Compound, Space group, System, Functional, Remark, "ΔE_B(Ga 2p) relative to the perfect crystal (initial state, mean of 2 atoms 3.6 Å from the defect centre) [eV]"
wurtzite gallium mononitride, P6₃mc, "native Ga interstitial adjacent to a P dopant on a N site, defect charge of +3", r2SCAN meta-GGA, "such values missed their lab check, which had only other elements", 1.54